DFT results

At the r²SCAN+rVV10 level, SiH2Cl2 on NH-terminated TiN(111), with 1 ML NH in the next-layer N sites (not dissociated, surface concentration 1.08E14 cm-2) (remark: an idealized termination) shows a Bader charge on the adsorbate (net, positive for electron loss) of 0.00 e and a change in work function on adsorption (ΔΦ) of -0.04 eV.
At the r²SCAN+rVV10 level, the band of the O-H stretch of hydrogen-bonded OH bonded to two Al (the higher in wavenumber of 2 such; 2 modes per cell) at the reacting site after the step O-H* + O-MoF5* → (O)2MoF4* + HF (earlier: MoF6 binds at O-H and loses F as HF) on hydroxylated α-Al2O3(0001) surface with 15.3 bridging OH groups per nm² (simulation cell of 1.4 nm²) (remark: such values missed their lab check in r2SCAN+rVV10; the product may have lower forms) shows a harmonic band position averaged over modes with intensities as weights of 3659 1/cm and a harmonic wavenumber ν̃ of the deuterated analogue (D instead of H) of 2665 1/cm.
At the optB88-vdW//rev-vdW-DF2 level, the surface reaction ScBr3* + AlI2* ⟶ AlBrI2* + ScBr2* on the Al/Sc-terminated Al3Sc(111) slab (remark: the same calculation in rev-vdW-DF2 missed its lab check; the barrier may be too low, as DFT didn't follow the whole path; the top lies below the separated reactants or products) shows an Ea relative to separately adsorbed reactants of 0.52 eV.
According to PBEsol, Ruddlesden-Popper Ba4Hf3O10 (stress-free, space group I4/mmm) (remark: not checked against measurements; its symmetry isn't settled) has a lowest zone-centre optical mode frequency (34-atom cell, LO–TO splitting neglected) of 22 1/cm and a frequency of the highest zone-center optical mode (34 atoms per cell, no LO/TO splitting) of 813 1/cm.
According to ωB97M-V/SMD//B3LYP-D4 with no outer waters, [Mn(H3SiO4)(H2O)5]⁺ dissolved in water (octahedral, sextet, ligand bound by 1 O, protonated at O ×3; ligand, in any protonation state: silicate) has a partial charge on Mn from IAO population analysis of 1.45 e, an intrinsic atomic orbital (IAO) charge of the H3SiO4 ligand of -0.74 e, an IAO group charge averaged over the water ligands of 0.06 e, a charge of the most positive hydrogen atom in the intrinsic atomic orbital basis of 0.431 e and an electron spin population at the manganese centre of 4.79.
According to ωB97M-V//r²SCAN+rVV10, XeF2 on Si(110) whose top Si atoms each carry one H (not dissociated, surface concentration 0.80E14 cm-2) (remark: not checked against measurements; at best metastable, as a reacted form is lower in r2SCAN+rVV10) has an adsorption energy (negative if bound) of -0.25 eV.
According to ωB97X-D3(BJ), the gas-phase abstraction Ru(CH2CHCHCH2)(PhEt) + H → Ru(cyclo[C(CH2CH2)CHCHCHCHCH])(CH2CHCHCH2) + H2 (PhEt: ethylbenzene) has a Hirshfeld partial charge on the Ru atom of the first product of 0.32 e, a length of the new H-H bond in the second product of 0.76 angstrom and a second-product Mayer bond order for the new H-H bond of 1.00.
According to r2SCAN, an O atom (bonded to 1 Ga and 3 Zn; 2.64 Å from the defect) at an O vacancy holding one H (charge -1; as H on metal; the missing O was bonded to 1 In, 1 Ga and 2 Zn; nearest metals Zn at 1.6 Å, In at 2.0 Å, In at 2.2 Å, Zn at 2.3 Å and Ga at 3.0 Å) in amorphous In-Ga-Zn oxide (In:Ga:Zn = 4:2:3) (remark: such values missed their lab check; a learned potential made the glass; it may ionize in a larger cell; metals trap two of the electrons, and in HSE06 such forms are almost never as stable as charge +1) has an oxygen-17 quadrupolar coupling C_Q of 3.84 MHz and a quadrupolar asymmetry parameter ηQ of 0.36.